Calculated properties

compound  symmetry  case  theory  remark  result
TaWAs2  Imm2  on the lattice of TaNbAs2  LDA (VWN)  -  N(E) within ~0.2 eV of E<sub>F</sub> 0.407 states/eV per atom; avg. Fermi velocity v<sub>F</sub> 4.401 10⁵ m/s
SrGa<sub>4</sub>O<sub>7</sub>  C2/c  -  HSE06  without LO-TO splitting  highest-frequency Γ mode without LO–TO splitting 833 1/cm
BaSrBiTaO6  R3  -  PBEsol  -  transverse acoustic velocity v<sub>T</sub> in polycrystalline form 2.492 km s⁻¹; Debye temperature from elastic constants 336.0 K
Si3C  Imm2  -1.5% biaxial strain in the (001) plane  PBEsol  -  N(E) within ~0.2 eV of E<sub>F</sub> 0.220 states/eV per atom; strain energy E<sub>s</sub> 4.120 meV per atom; average in-plane stress (tensile positive) -2.861 GPa
Cu<sub>2</sub>GeS<sub>2</sub>Te  Imm2  ε_[010] = +2%, uniaxial  PBEsol  without LO-TO splitting  highest-frequency Γ mode without LO–TO splitting 349 1/cm
Lu<sub>2</sub>Sc<sub>2</sub>InN<sub>5</sub>  R3m  -  r2SCAN  -  minimum optical phonon frequency ω<sub>min</sub> at the Γ point (imaginary modes negative) 78.61 1/cm; average lattice thermal conductivity at 300 K 10.36 W/(m·K); lattice thermal conductivity perpendicular to the c axis at 300 K 12.54 W/(m·K); directionally averaged lattice thermal conductivity at 300 K without isotope scattering 10.37 W/(m·K)
SrPtCuZn  R3m  ε_[1-100] = +0.8%, uniaxial  HSE06  -  volume 22.0 Å^3/atom
CsLiMgS<sub>2</sub>  C2/m  -  PBEsol  without LO-TO splitting  highest-frequency Γ mode without LO–TO splitting 418 1/cm